DFT results

According to DFT (r2SCAN), Ti3Mn2 [P4/mmm] has an absorption of a small sphere in water (400 to 700 nm) of 12 μm²/μm³ and an absorption of a small sphere in water (700 to 1350 nm) of 6.1 μm²/μm³.
According to DFT (r2SCAN), NbVAl₆ [P4/mmm, #123] has an interband ε2 (0.5 eV) of 14, an interband ε2 (0.75 eV) of 15, an interband ε2 (1 eV) of 14, an interband ε2 (1.25 eV) of 14, an interband ε2 (1.5 eV) of 19 and an interband ε2 (2 eV) of 25.
At the DFT (r2SCAN) level, Y₆C₃Te₂ [C2/m, #12] shows a net magnetic moment of 0.1 μB per atom.
According to r2SCAN+rVV10, Sr₄SbBr₅ [Immm, #71] has a nearest neighbours (Sr–Br) of 3.07 Å and a nearest neighbours (Sr–Sb) of 3.19 Å.
According to r2SCAN+U, BaCr₃(BO₃)₄ [R32, #155] has a volume of 10 Å³ per atom.
At the r2SCAN+rVV10 level, Na₅NpSe₆ [C2/m, #12] shows a formation energy of -1.2 eV per atom.
According to DFT (r2SCAN), CaLaRhGa [Amm2, #38] has a permittivity at 633 nm (ε1) of -2.2 and a permittivity at 633 nm (ε2) of 21.
According to r2SCAN+rVV10, Cs2TaBr2Cl4 [I4/mmm] has an electron mass (in the ab plane) of 2.6 m_e and an electron mass (along c) of 2.5 m_e.